First-principles data

Formula & Symmetry & System & lab value & Functional & Calculated smallest direct gap [eV] \\
\hline
akimotoite (MgSiO3) & - & - & MgSiO3 (enstatite, Pbca): band gap = 8.8 eV (300 K, normal-incidence specular reflectance) & DFT-PBE & 5.934 \\
ordered Mg0.4Cd0.6Se0.2Te0.8 & Cm & +3% uniaxial strain parallel to [010] & - & PBE0@PBE & 2.491 \\
TiSi2O6 & C2 & -3% biaxial strain in the (001) plane & - & hybrid DFT (HSE06) & 6.143 \\
MoTe2 & - & sheet & - & hybrid DFT (HSE06) & 1.706 \\
Hg6Si2O7 & C2/m & -2% biaxial strain in the (010) plane & - & HSE06@PBE & 2.704 \\
ScInAl2O6 & R3 & -2% (11-20) biaxial strain & - & hybrid DFT (HSE06) & 5.205 \\
ordered Si2.5Ge0.5N4 & Pm & - & - & HSE06@PBE & 5.682 \\
NaBr & Fm-3m & at the lattice parameters of NaCl & unstrained NaBr (rock salt, Fm-3m): band gap = 7.1 eV (mostly low-temperature values) & PBEsol0 & 6.647 \\